vdW-DF2 predicts that Hf(NEtMe)4 adsorbed on Mo(110), with half a layer of O in threefold hollows (2×1) (coverage 0.55 per nm², intact) (remark: at best metastable, as a reacted form is lower in r2SCAN+rVV10) has a shortest bond from adsorbate Hf to surface O of 2.18 Å.